First-principles data

With HSE06 hybrid DFT, we obtain for the (100) surface of SrYSe$_{2}$F in P4/nmm (8.1 Å film) a calculated bandgap of 1.61 eV.

Calculations on the (010) surface of Y$_{6}$CSe$_{5}$ in C2/m (11.9 Å film) with r2SCAN+SOC yield a calculated bandgap of 0.00 eV.

Calculations on a 2D sheet of MoTlOCl$_{4}$ in C2 (1 layer) with HSE12s yield a calculated bandgap of 2.16 eV.

With r2SCAN meta-GGA, we obtain for the (010) surface of Ag$_{2}$SnSe$_{2}$Te in Cmc2$_{1}$ (7.5 Å film) a calculated bandgap of 0.95 eV.

With HSE06 hybrid DFT, we obtain for ScAgTe$_{2}$ in R3m a calculated bandgap of 1.02 eV.

Calculations on Sc$_{3}$Rh$_{2}$Pt in P4/mmm with HSE06 hybrid DFT yield a calculated bandgap of 0.00 eV.

Calculations on a (001)-oriented film of GeO$_{2}$ (about 10 Å thick, with Se for the outermost O) with HISS yield a calculated bandgap of 0.00 eV.

With DFT (PBEsol), we obtain for Cs2Rb2Na8AsP3 in Fmm2 a calculated bandgap of 0.19 eV.

With DFT (PBEsol), we obtain for BaPd$_{2}$InAl in P4/nmm a calculated bandgap of 0.00 eV.

Calculations on the (100) surface of Ti$_{6}$C$_{2}$N in P4$_{2}$/mnm (9.9 Å film) with DFT (PBEsol) yield a calculated bandgap of 0.00 eV.

Calculations on the (10-10) surface of BaMg2FeH8 in P-3m1 (3.9 Å film) with HSE06 hybrid DFT yield a calculated bandgap of 3.51 eV.

With HSEsol, we obtain for the (110) surface of SrCaSn in F-43m (10.9 Å film) a calculated bandgap of 0.79 eV.

With HSEsol, we obtain for the (11-20) surface of YPt$_{2}$Al in R-3m (8.7 Å film) a calculated bandgap of 0.00 eV.

With DFT-LDA, we obtain for NbSn$_{3}$S$_{8}$ in P2/m a calculated bandgap of 0.00 eV.

Calculations on the (11-20) surface of Ba2NH in P-3m1 (9.6 Å film) with MS1 yield a calculated bandgap of 0.72 eV.

With HSE06 hybrid DFT, we obtain for the (001) surface of LaRhGe in C2/m (15.6 Å film) a calculated bandgap of 0.00 eV.

With MGGAC, we obtain for the (10-11) surface of Ta$_{2}$Mo$_{5}$ in R-3m (3.8 Å film) a calculated bandgap of 0.00 eV.

With r2SCAN meta-GGA, we obtain for the (010) surface of Mg$_{2}$LaPd in Cmcm (10.4 Å film) a calculated bandgap of 0.00 eV.

Calculations on Ca$_{2}$Pd$_{6}$Ga in C2/m with HSE06 hybrid DFT yield a calculated bandgap of 0.00 eV.

With r2SCAN+D3(BJ), we obtain for the (100) surface of Pd5Zn2Si in Pbam (5.4 Å film) a calculated bandgap of 0.00 eV.

Calculations on GaBAl3N5 in Cm with MS2 yield a calculated bandgap of 3.35 eV.

With r2SCAN meta-GGA, we obtain for VCr$_{3}$Rh$_{20}$ in Fmm2 a calculated bandgap of 0.00 eV.

With sX-LDA, we obtain for the (010) surface of Sc$_{2}$Ga$_{3}$AlN$_{6}$ in Cmmm (6.4 Å film) a calculated bandgap of 0.74 eV.

Calculations on NbNi$_{2}$Al$_{5}$ in I4/mmm with PBEsol+DMFT yield a calculated bandgap of 0.00 eV.

With HSE06 hybrid DFT, we obtain for the (110) surface of MgNbCo$_{2}$ in P4/mmm (8.6 Å film) a calculated bandgap of 0.00 eV.

With r2SCAN meta-GGA, we obtain for Ca3GeN3 in R-3 a calculated bandgap of 0.77 eV.

With DFT (PBEsol), we obtain for MgSc$_{6}$Cu$_{5}$ in Cmmm a calculated bandgap of 0.00 eV.

With HSE06 hybrid DFT, we obtain for Nb$_{4}$C$_{2}$SiGe in P-6m2 a calculated bandgap of 0.00 eV.

Calculations on Na2CuAs in Cmcm with HSE06 hybrid DFT yield a calculated bandgap of 1.34 eV.

Calculations on the (110) surface of CaCuAs in I4$_{1}$md (5.8 Å film) with HSEsol+SOC yield a calculated bandgap of 1.03 eV.

Calculations on the (11-20) surface of AlTiSiN in P6$_{3}$mc (7.1 Å film) with DFT (PBEsol) yield a calculated bandgap of 0.00 eV.

With HSE06 hybrid DFT, we obtain for Li$_{2}$ZnSiS$_{4}$ in C2 a calculated bandgap of 4.43 eV. As measured, Li2ZnSiS4 (orthorhombic) has a band gap of 3.9 eV.